Calculated properties

Q: What does r2SCAN meta-GGA give for Ni5MnGe in P4/mmm, No. 123?
A: The absolute value of the nuclear quadrupole coupling constant of germanium is 1.54 MHz and the position of the highest-frequency peak in the germanium NQR spectrum is 0.256 MHz.